formula & space group & system & theory & remark & result \\
\hline
Ti$_2$NAs & #194 & Pb-for-Ti substitution, 1 of 16 replaced & r2SCAN meta-GGA & - & lattice constant a 3.225 Å; unit-cell edge length c 11.92 Å; ⟨d$_{NN}$⟩ (dopant site, 3-fold coordination) 2.564 Å; volumetric strain based on volume per atom 4.695 % \\
ordered TiSnS$_{2.5}$Se$_{1.5}$ & #8 & - & r2SCAN meta-GGA & - & lattice constant a 12.63 Å; lattice constant b 7.465 Å; unit-cell edge length c 7.125 Å \\
ordered Cd$_{0.25}$Zn$_{0.75}$S$_{0.5}$Se$_{0.5}$ & #115 & N-for-S substitution, 1 of 8 replaced & r2SCAN meta-GGA & - & lattice constant a 3.926 Å; unit-cell edge length c 11.33 Å; ⟨d$_{NN}$⟩ (dopant site, 4-fold coordination) 2.065 Å; volumetric strain based on volume per atom -3.103 % \\
lead tetroxide & #55 & Ta-for-Pb substitution (site 1 of 2), 1 of 12 replaced & r2SCAN meta-GGA & doubtful & lattice constant a 6.937 Å \\
Ti$_3$Cr$_2$N$_5$ & #71 & - & r2SCAN meta-GGA & - & lattice constant a 2.983 Å; lattice constant b 4.212 Å; unit-cell edge length c 14.83 Å; density 5.660 g/cm³; mean nearest-neighbour distance 2.082 Å; minimum distance between any two atoms 2.076 Å \\
Mo$_6$NiGa & #200 & - & r2SCAN meta-GGA & - & lattice constant a 4.906 Å; density 9.901 g/cm³; mean nearest-neighbour distance 2.525 Å; Ni–neighbour distance averaged over the 12 closest atoms 2.743 Å \\
TaSnS$_3$Se & #156 & Cl-for-S substitution (site 2 of 3), 1 of 12 replaced & r2SCAN+D3(BJ) & - & lattice constant a 3.559 Å; unit-cell edge length c 12.07 Å; ⟨d$_{NN}$⟩ (dopant site, 3-fold coordination) 2.703 Å; volumetric strain based on volume per atom 1.344 % \\
ordered Mg$_{1.5}$Zn$_{1.5}$La & #160 & Ga-for-Zn substitution (site 1 of 3), 1 of 12 replaced & r2SCAN meta-GGA & - & lattice constant a 5.070 Å; unit-cell edge length c 24.82 Å; ⟨d$_{NN}$⟩ (dopant site, 8-fold coordination) 3.045 Å; volumetric strain based on volume per atom 0.124 % \\
Zn4SSe2Te & Amm2 & - & HSE06 hybrid DFT & - & lattice constant a 4.065 Å; lattice constant b 8.134 Å; unit-cell edge length c 11.49 Å \\
orthorhombic strontium hafnium oxide & #62 & K-for-Sr substitution, 1 of 8 replaced & r2SCAN meta-GGA & - & lattice constant a 5.803 Å; lattice constant b 8.183 Å; unit-cell edge length c 5.787 Å; ⟨d$_{NN}$⟩ (dopant site, 8-fold coordination) 2.854 Å; volumetric strain based on volume per atom 0.636 % \\
Pb$_2$As$_3$O$_6$Br & #11 & S-for-Br substitution, 1 of 4 replaced & HSE06 hybrid DFT & - & lattice constant a 8.437 Å; lattice constant b 5.383 Å; unit-cell edge length c 10.91 Å; ⟨d$_{NN}$⟩ (dopant site, 21-fold coordination) 3.800 Å; volumetric strain based on volume per atom -0.212 % \\
Fe$_3$Ir & #166 & - & r2SCAN meta-GGA & - & lattice constant a 8.215 Å; unit-cell edge length c 2.635 Å \\
VCr$_2$Mn$_3$ & #123 & - & r2SCAN meta-GGA & - & lattice constant a 2.814 Å; unit-cell edge length c 8.440 Å \\
trimanganese dinitride & #123 & Rh-for-Mn substitution (14-fold site), 1 of 24 replaced & DFT (PBEsol) & - & lattice constant a 2.821 Å; unit-cell edge length c 11.68 Å; ⟨d$_{NN}$⟩ (dopant site, 2-fold coordination) 1.994 Å; volumetric strain based on volume per atom 1.490 % \\
InGaSSe & Cm & - & r2SCAN+D3(BJ) & - & lattice constant a 10.86 Å; lattice constant b 3.842 Å; unit-cell edge length c 4.909 Å; density 5.082 g/cm³; mean nearest-neighbour distance 2.426 Å; ∠(a, c) of the conventional cell 109.4 deg \\
La$_3$Au$_3$Bi$_4$ & #220 & Cd-for-Au substitution, 1 of 12 replaced & r2SCAN meta-GGA & - & lattice constant a 10.42 Å; ⟨d$_{NN}$⟩ (dopant site, 8-fold coordination) 3.123 Å; volumetric strain based on volume per atom 0.799 % \\
ordered Si$_{0.5}$Sn$_{0.5}$ & #6 & As-for-Sn substitution (site 3 of 6), 1 of 12 replaced & r2SCAN meta-GGA & - & lattice constant a 7.333 Å; lattice constant b 4.226 Å; unit-cell edge length c 10.34 Å; ⟨d$_{NN}$⟩ (dopant site, 4-fold coordination) 2.622 Å; volumetric strain based on volume per atom -1.399 % \\
Y3AlN & Cmcm & - & r2SCAN meta-GGA & - & lattice constant a 3.600 Å; lattice constant b 12.72 Å; unit-cell edge length c 9.642 Å \\
pyrite-type platinum dinitride & - & In-for-Pt substitution, 1 of 16 replaced & r2SCAN meta-GGA & - & lattice constant a 4.844 Å; ⟨d$_{NN}$⟩ (dopant site, 6-fold coordination) 2.185 Å; volumetric strain based on volume per atom 1.500 % \\
D88 Zr$_5$Si$_3$ & - & Pb-for-Si substitution, doped with 5.56% lead & r2SCAN meta-GGA & - & lattice constant a 8.030 Å; unit-cell edge length c 5.588 Å; ⟨d$_{NN}$⟩ (dopant site, 11-fold coordination) 3.025 Å; volumetric strain based on volume per atom 1.274 % \\
Al$_4$Zr$_2$C$_5$ & #166 & Ag-for-Zr substitution, 1 of 6 replaced & r2SCAN meta-GGA & - & lattice constant a 3.350 Å; unit-cell edge length c 40.88 Å; ⟨d$_{NN}$⟩ (dopant site, 6-fold coordination) 2.481 Å; volumetric strain based on volume per atom 0.125 % \\
A15 V$_3$Sn & #223 & Ti-for-Sn substitution, 1 of 8 replaced & r2SCAN meta-GGA & - & lattice constant a 4.924 Å; ⟨d$_{NN}$⟩ (dopant site, 12-fold coordination) 2.696 Å; volumetric strain based on volume per atom -0.693 % \\
Ca$_4$Ga$_2$N & #141 & - & DFT (PBEsol) & - & lattice constant a 4.741 Å; unit-cell edge length c 27.90 Å; density 3.323 g/cm³; mean nearest-neighbour distance 2.530 Å; minimum distance between any two atoms 2.329 Å \\
Ta2WTiC4 & - & (100) film, about 9 Å thick & DFT (PBEsol) & - & lattice constant a 4.382 Å; lattice constant b 8.737 Å; mean nearest-neighbour distance 2.091 Å; thickness d from the bottommost to the topmost atom 6.761 Å \\
BeHgZnS$_3$ & #44 & Sb-for-S substitution (next to 2 Be), 1 of 15 replaced & HSE06 hybrid DFT & - & lattice constant a 3.813 Å; lattice constant b 3.711 Å; unit-cell edge length c 17.07 Å; ⟨d$_{NN}$⟩ (dopant site, 2-fold coordination) 2.426 Å; volumetric strain based on volume per atom 2.515 % \\
Nb$_2$Ge & #140 & - & r2SCAN meta-GGA & - & lattice constant a 6.191 Å; unit-cell edge length c 5.332 Å \\
ordered FeGa$_{0.5}$Al$_{0.5}$ & #225 & - & DFT (PBEsol) & - & lattice constant a 5.696 Å \\
Co4Pt5Ni & P4/mmm & - & r2SCAN meta-GGA & - & lattice constant a 2.683 Å; unit-cell edge length c 18.46 Å; density 15.87 g/cm³; mean nearest-neighbour distance 2.643 Å; minimum distance between any two atoms 2.630 Å \\
Ga4NAs2Sb & I-42m & C substituting for N, 1 in 4 & r2SCAN meta-GGA & - & lattice constant a 5.515 Å; unit-cell edge length c 10.79 Å; ⟨d$_{NN}$⟩ (dopant site, 4-fold coordination) 1.997 Å; volumetric strain based on volume per atom 0.467 % \\
famatinite Cu$_3$SbS$_4$ & - & Si-for-S substitution, 1 of 16 replaced & r2SCAN meta-GGA & - & lattice constant a 5.370 Å; unit-cell edge length c 10.79 Å; ⟨d$_{NN}$⟩ (dopant site, 4-fold coordination) 2.388 Å; volumetric strain based on volume per atom 0.399 % \\
Co$_3$NiP$_4$ & #6 & Fe-for-Co substitution (site 1 of 3), 1 of 12 replaced & r2SCAN meta-GGA & - & lattice constant a 5.040 Å; lattice constant b 3.270 Å; unit-cell edge length c 5.557 Å; ⟨d$_{NN}$⟩ (dopant site, 10-fold coordination) 2.424 Å; volumetric strain based on volume per atom -0.206 % \\
L12 Ni3Ge & Pm-3m & Ag substituting for Ge, 1 in 8 & r2SCAN meta-GGA & - & lattice constant a 3.549 Å; ⟨d$_{NN}$⟩ (dopant site, 12-fold coordination) 2.572 Å; volumetric strain based on volume per atom 1.420 % \\